Calculated properties

| crystal | space group | case | method | remark | surface energy per unit area [J m-2] |
|---|---|---|---|---|---|
| Cu15Zn8GeS24 | P3m1 | (10-14) surface | r2SCAN | - | 0.56 |
| MgCuP(211) slab | No. 216 | - | r2SCAN | may be polar | 0.90 |
| AgP3 | I-42d | (211) surface | r2SCAN | - | 0.52 |
| Na11AgAl4F24(10-11) slab | No. 146 | - | r2SCAN | perhaps lowered by a distortion | 0.60 |
| Ge3As4(213) slab | No. 121 | - | r2SCAN | - | 0.66 |
| LaBN2(11-1) slab | No. 4 | - | r2SCAN | - | 1.15 |
| Ni11GaGe4Si2O24 | P-3m1 | (01-11) surface | r2SCAN | - | 1.24 |
| LiY2Mg2AlB12(210) slab | No. 25 | - | r2SCAN | - | 1.94 |
| La3RuN5(111) slab | No. 140 | - | r2SCAN+rVV10 | - | 1.21 |
| NaMn2FeO6(001) slab | No. 12 | - | r2SCAN+U | - | 0.40 |
| ZrNi2B2C(112) slab | No. 139 | no spin | r2SCAN | - | 1.83 |
| Ta2WRu(110) slab | No. 225 | - | r2SCAN | - | 3.13 |
| Na4CoGa3O8(12-32) slab | No. 166 | no spin | r2SCAN+rVV10 | - | 1.44 |
| A15 Mo3Ir(211) slab | - | - | r2SCAN | - | 2.96 |
| Au2Cd3 | Cmcm | (110) surface | r2SCAN | - | 0.62 |
| TlNbI3Br2Cl(121) slab | No. 1 | - | r2SCAN+rVV10 | - | 0.16 |
| ScZrN2(10-14) slab | No. 166 | - | r2SCAN | - | 1.48 |
| ZnGaAlO4 | Imma | (110) surface | r2SCAN | may be polar | 2.04 |
| Cs2TlIBr2(01-12) slab | No. 164 | - | r2SCAN | - | 0.08 |
| CoB(210) slab | No. 62 | no spin | r2SCAN | - | 2.43 |
| Zr6RuSi2 | P-62m | (11-21) surface | r2SCAN | - | 1.77 |
| CsTaI6 | C2/c | (11-2) surface | r2SCAN+rVV10 | - | 0.20 |
| BaSn7S8 | R3 | (01-15) surface | r2SCAN+rVV10 | perhaps lowered by a distortion | 0.45 |
| CoGaGe(211) slab | No. 216 | no spin | r2SCAN | - | 1.41 |
| RuAsSe | P21/c | (010) surface | r2SCAN+rVV10 | - | 1.45 |
| InSn4 | P6/mmm | (10-10) surface | PBEsol | - | 0.44 |
| Co2Si-type Ni2Ge(100) slab | - | no spin | r2SCAN | - | 1.37 |
| Ag3In8Ga(131) slab | No. 5 | - | r2SCAN | - | 0.59 |
| Ba7HfZr6O21(21-31) slab | No. 148 | - | r2SCAN | - | 1.18 |
| Zn2SiO4-I(3-1-21) slab | - | - | r2SCAN | - | 1.24 |
| ZnGaAlGeN4(230) slab | No. 7 | - | r2SCAN | - | 2.00 |
| Ca2Al3Si5 | Pm | (11-1) surface | r2SCAN | - | 0.71 |